[vdW-DF-C09] CaTi2O4 (space group Cmcm), Y substituting for Ca, 1 in 6: density of states within about 0.4 eV of the Fermi energy = 0.446 states/eV per atom
[LDA] Ta2Cr2C3 (space group P-1): density of states within about 0.4 eV of the Fermi energy = 0.513 states/eV per atom
[GGA-PBEsol] AlRuZr (space group Cmcm), point defect Ru_{Al}×, 36-site supercell: density of states within about 0.4 eV of the Fermi energy = 0.646 states/eV per atom
[MS1] D03 GaFe3, point defect Sc_{Fe} (next to 8 Fe), 1 of 24 replaced (remark: doubtful: the cells may be in different spin or electronic states, so their differences needn't come from the stated change): density of states within about 0.4 eV of the Fermi energy = 0.736 states/eV per atom, spin polarisation in the vicinity of the Fermi level = -42.77 %
[HSE] ScY2Te2 (space group P4/mbm), point defect Hf_{Y}, 1 of 12 replaced: density of states within about 0.4 eV of the Fermi energy = 0.656 states/eV per atom
[BLYP] Ga3Sc5 (space group C2/m), point defect Y_{Sc} (site 3 of 4), 1 of 20 replaced: density of states within about 0.4 eV of the Fermi energy = 0.963 states/eV per atom
[SOGGA] Ta3AsP2 (space group P-6m2), point defect Bi_{P}, 1 of 8 replaced: density of states within about 0.4 eV of the Fermi energy = 0.203 states/eV per atom
[HISS] Zr8N3O2 (space group C2/m): density of states within about 0.4 eV of the Fermi energy = 0.350 states/eV per atom